r2SCAN+rVV10 on rescaled rev-vdW-DF2 geometries predicts that atomic P on the Ru(10-10) surface (1.4 P atoms/nm², most stable site) (remark: the same calculation in rev-vdW-DF2 missed its lab check on pure metals) has an adsorption energy (P taken from gaseous PH3 minus 3/2 H2, negative if exothermic) of -2.71 eV.
ωB97M-V//ωB97X-D3(BJ) predicts that the gas-phase protolysis Pt(CH3)Cp(OH)2 + H2O → PtCp(OH)3 + CH4 (remark: this method missed its lab check on transition metals' reaction enthalpies) has a reaction enthalpy at 298 K of 30.6 kJ/mol, a Gibbs energy of reaction at 100 °C and 1 bar of 37.7 kJ/mol, a Gibbs energy of reaction at 200 °C and 1 bar of 39.4 kJ/mol, a Gibbs energy of reaction at 300 °C and 1 bar of 41.3 kJ/mol and a Gibbs energy of reaction at 400 °C and 1 bar of 43.2 kJ/mol.
rev-vdW-DF2 predicts that the reaction CoH* + H* → Co* + H2* on Co(0001) (remark: the saddle is only one stage's, and another may be higher; DFT didn't follow the whole path) has a Co-H distance in the transition state (breaking bond) of 1.52 Å, a H-H distance in the transition state (forming bond) of 1.53 Å, a magnitude of the transition state's imaginary frequency (rigid slab) of 399 cm-1, a net Bader charge on the adsorbate in the transition state of -0.04 e and a zero-point correction to the forward barrier of -0.04 eV.
optB86b-vdW on r2SCAN geometries gives substitutional aluminum on the hafnium site in HfC (space group Fm-3m) (chemical-potential range limited by precipitation of the pure elements or by vacancies forming spontaneously, without other compounds as competing phases) (remark: not checked against measurements) a solution energy (Hf-rich, Al from bulk Al) of 3.28 eV and a solution energy (C-rich, Al from bulk Al) of 1.87 eV.
HSE06 on r2SCAN geometries predicts that a Zn atom (bonded to 4 O; 3.82 Å from the defect) at an O vacancy holding one H (charge -1; as H on metal; the missing O was bonded to 4 Zn; nearest metals Zn at 1.6 Å, Zn at 1.8 Å, Zn at 1.8 Å, Zn at 2.5 Å and Zn at 3.4 Å) in amorphous Ga-Zn-O with Ga:Zn = 1:5 (remark: such values missed their lab check; a learned potential made the glass; metals trap two of the electrons, and in HSE06 such forms are almost never as stable as charge +1) has a quadrupole coupling C_Q of ⁶⁷Zn of -15.1 MHz.
r2SCAN+rVV10 on rescaled r2SCAN geometries predicts that interstitial chlorine in IrSi (space group Pnma) (HCl/H2 atmosphere at 1 bar per gas, in the absence of compound formation) (remark: not checked against measurements; the small cell strains the interstitial, raising its energy) has a log10 of the solubility in Cl atoms per host atom (100 °C) of -82.4, a log10 of the solubility in Cl atoms per host atom (400 °C) of -48.0 and a log10 of the solubility in Cl atoms per host atom (800 °C) of -31.9.
hybrid DFT (HSE06) gives substitutional nitrogen on the oxygen site in macedonite (TiPbO3) (substitutional on Wyckoff letter c (multiplicity 2), titanium coordination number 2, mean neighbour distance 1.97 Å) (remark: a further charge may be stable; not checked against measurements) a highest stable charge of 5 e.
hybrid DFT (HSE06) gives Li on Zn's site next to Na on Zn's site in wurtzite ZnO (space group P63mc) (charge -1, spin 1/2, about C1 symmetry, nucleus: Na with 4 O at 2.15 to 2.28 Å, part of the defect, 2.28 Å from the atom with the most spin) (remark: the isotropic part lacks core polarization) an isotropic ²³Na hyperfine coupling a of 0.58 MHz and an axial ²³Na hyperfine coupling b (A∥ = a + 2b) of 6.50 MHz.
DFT (r2SCAN) predicts that Ir migration by the interstitial mechanism in NiSi (space group Pnma) (axes b < a < c) has a Bader charge of Ir (at the transition state) of -1.81 e, a magnetic moment of Ir (at the transition state) of 0 μB, a relaxation volume (at the transition state) of 22.3 Å³, a shortest Ir-Si distance (at the transition state) of 2.19 Å and a shortest Ir-Ni distance (at the transition state) of 2.56 Å.
LC-ωPBE-D3(BJ)/SMD//B3LYP-D4 predicts that the InCl2(H2O)-PH2 + Br2 reaction in water (In–P bond oxidation, cluster model of InP) (extra explicit H2O: 3, etchant: 1 mol/L, path: alternative to lowest found, mechanism: multistep oxidation) (remark: this method missed its lab check; rough, as a constrained structure stands in for a saddle; the metal has fewer neighbors than in many solids, so may react far more easily than its film; the metal may hold too few waters; ωB97M-V's barriers on metals are below measured ones) has a Gibbs energy barrier at 25 °C (largest rise from the reactants or any minimum reached first) of 22.8 kJ/mol.
DFT (r2SCAN) predicts that a Zn atom (bonded to 4 O; 3.53 Å from the defect) at an O vacancy (charge +2; the missing O was bonded to 1 In and 2 Ga; nearest metals In at 2.3 Å, Ga at 2.3 Å, Ga at 2.4 Å, In at 2.9 Å and In at 3.4 Å) in amorphous oxide with a metal composition of In:Ga:Zn = 3:2:1 (remark: not checked against measurements; a learned potential made the glass; includes a lasting rearrangement of the glass; without the cell's charged background, about 0.2 eV higher per unit of positive charge; with the core hole its sign may differ) has an initial-state Zn 1s binding-energy shift (relative to its element's mean in the defect-free film) of -0.03 eV and an initial-state Zn 1s binding-energy shift (relative to the same atom without the defect) of 0.07 eV.
optB86b-vdW gives a bilayer of H-MoSeTe (Se-Mo-Te from the bottom) on H-MoSeTe (Te-Mo-Se from the bottom) in AbA BcB stacking (bottom-up stacking notation, uppercase anions) (remark: not checked against measurements; sensitive to the choice of valence shells) an interlayer spacing between the facing atomic planes of 3.077 Å.
r2SCAN ΔSCF on r2SCAN+rVV10 geometries predicts that a surface Hf atom (bonded to 4 O and 2 F, and to Br of the adsorbate; 0.9 Å below the adsorbate-free surface's top heavy atom) beside reacted HBr (split into Br (on Hf) and H (on O)) on fluorinated monoclinic HfO2(001), with 7.6 bridging F per nm² (coverage 0.95 per nm²) (remark: its lab check passed, but had no case like this; one of several forms of this termination; the surface is metastable, as it has a lower form; other products may be lower; less sure for a transition metal in a compound) has a core-level Hf 4f7/2 binding-energy shift (relative to the substrate's own line) of 0.46 eV, an initial-state part of the Hf 4f7/2 shift (relative to the substrate's own line) of 0.28 eV and a final-state (screening) part of the Hf 4f7/2 shift (relative to the substrate's own line) of 0.18 eV.
ωB97M-V/SMD//B3LYP-D4 predicts that the attack of HF(aq) that breaks the Si–N bond of Si(OH)3-NH2 (a cluster representing silicon nitride) (4 extra explicit H2O, [etchant] = 1 M, associative pathway) (remark: this method missed its lab check; the change with temperature is unreliable; ωB97M-V's Si-N barriers are far below those from measured etch rates) has a Gibbs energy barrier at 80 °C (largest rise from the reactants or any minimum reached first) of 20.6 kJ/mol and a log10 of the Eyring rate per bond in s⁻¹ (80 °C, 1 mol/L of etchant) of 9.8.
HSE06-D3(BJ)//r2SCAN+rVV10 gives the etch step (*O)3Si(NH2) + HCl(g) → (*O)3SiCl + NH3(g) (HCl replacing NH2) on α-cristobalite SiO2(101) with 4.9 single silanols per nm² (1.63 nm² cell) (remark: r2SCAN+rVV10 missed its lab check on barriers; a higher saddle may lie on the way; the saddle covers only a later part of the step) an activation barrier (from the adsorbed state) of 0.79 eV.
RPBE//rev-vdW-DF2 gives the reaction HCOOH* → HCO* + OH* on Rh(111) precovered with 1.3 hfac per nm² (1.57 nm² cell, hfac: hexafluoroacetylacetonate) (remark: not checked against measurements) a reaction energy (each species adsorbed separately) of 0.26 eV.
LAK on r2SCAN geometries predicts that an O atom (bonded to 1 In, 1 Ga and 2 Zn at 1.85 to 2.17 Å) (the higher in coupling of 2 such) in amorphous In-Ga-Zn oxide (In:Ga:Zn = 5:1:3) (defect-free, quenched sample 5) (remark: such values missed their lab check; a learned potential made the glass) has a quadrupole coupling C_Q of ¹⁷O of -2.02 MHz.
hybrid DFT (HSE06) predicts that substitutional carbon on the nitrogen site neighboring substitutional calcium on the aluminum site in AlN (charge -1, spin 1/2, about C3v symmetry, nucleus: N with 4 Al at 1.87 to 1.90 Å, 2.86 Å from the atom with the most spin, mean of 3 alike) has a principal ¹⁴N hyperfine value (smallest in size) of 6.18 MHz, a principal ¹⁴N hyperfine value (middle in size) of 6.25 MHz, a principal ¹⁴N hyperfine value (largest in size) of 13.2 MHz and a core-polarization part of the isotropic ¹⁴N hyperfine coupling of -2.10 MHz.
PBEsol on r2SCAN+rVV10 geometries gives Zn-doped rutile TiO2 with 1 Zn replacing Ti and 2 interstitial H per 16 formula units (lowest-energy configuration found, zero stress, space group P-1, axes of the ideal rutile cell with a ≤ b) (remark: not checked against measurements; the rutile cell can't hold a distortion that may lower it) a mean Born effective charge of Ti along a of 5.81 e, a mean Born effective charge of Ti along b of 5.98 e, a mean Born effective charge of Ti along c of 7.27 e, a mean Born effective charge of Zn along a of 2.72 e, a mean Born effective charge of Zn along b of 2.59 e and a mean Born effective charge of Zn along c of 2.75 e.
r2SCAN + harmonic transition-state theory predicts that nitrogen vacancy near the Al2O3/GaN(0001) interface (6.1 Å into the GaN from interface 2, the N face, (000-1), of GaN against Al2O3, total charge +2, reaction: H in the N vacancy → the vacancy + H on a nearby anion) (remark: one path at one site in one model; the products have a lower arrangement; only H's modes are counted; no tunnelling; not checked against measurements) has a kinetic isotope effect on the reverse rate, hydrogen over deuterium (at 125 °C) of 4.0 and a kinetic isotope effect on the reverse rate, hydrogen over deuterium (at 400 °C) of 2.4.
hybrid DFT (HSE06) predicts that substitutional gallium on the aluminum site neighboring substitutional magnesium on the aluminum site in theta-Al2O3 (charge 0, spin 1/2, on the Al site with 4 O at a mean 1.77 Å and the Al site with 6 O at a mean 1.93 Å, about C1 symmetry, nucleus: O with 2 Al at 1.82 to 1.97 Å and 1 Mg at 2.13 Å, with the most spin) (remark: HSE06, which gave the structure, may spread the hole too far) has a net p spin on the atom (in its PAW sphere) of 0.642 electrons.
DFT (r2SCAN) gives Au migration by the interstitial mechanism in Ta4N5 (space group I4/m) a Bader charge of Au (in the lowest state) of 0.23 e, a magnetic moment of Au (in the lowest state) of 0 μB, a relaxation volume (in the lowest state) of 12.1 Å³ and a shortest Au-N distance (in the lowest state) of 2.09 Å.
PBEsol on rescaled r2SCAN geometries gives a free-standing 0.57 nm thick (001) film of TaP (space group I41md) (4 atomic layers, unlike faces with the top one Ta-terminated, with 9 O atoms/nm² adsorbed in an ordered layer on the top face, 300 K, current along the more conductive in-plane <100> axis) (remark: not checked against measurements; for the clean film: functionals differ widely on its moments) a ratio to the clean film's ballistic conductance (along the same crystal direction) of 0.863.
rev-vdW-DF2//r2SCAN+rVV10 predicts that the reaction 1/2 F2(g) → F(surface) on initially clean Ir(100) after adsorption of 6.8 F atoms per nm² (simulation cell with a 1.18 nm² cross-section parallel to the surface) (remark: r2SCAN+rVV10 missed its lab check) has a mean reaction energy (from zero up to this coverage) of -2.69 eV and a mean reaction energy (from 3.4 per nm² up to this coverage) of -2.62 eV.